At the r2SCAN+rVV10 level, an unsupported 8-cation-layer (011) slab cleaved from ferroelectric o-HfO2 (Pca21) (polar axis c, with 1 HCl taken up on each face per 37 Å² cell) (remark: not checked against measurements; the bare film is only metastable; it may have no barrier to the lower form; sensitive to the arrangement of H; only metastable) shows a Δ(E_vac − E_VBM) relative to the bare film (bulk VBM, mean of the two faces) of 2.02 eV.